m-hafnium dioxide, Sc–Nb complex (Sc_Hf–Nb_Hf), charge +1, spin 1/2, about C1 symmetry, nucleus: Nb with 7 O at 1.88 to 2.28 Å, part of the defect, 4.27 Å from the atom with the most spin by r²SCAN on HSE06 geometries => Voronoi spin population of the atom -0.001 electrons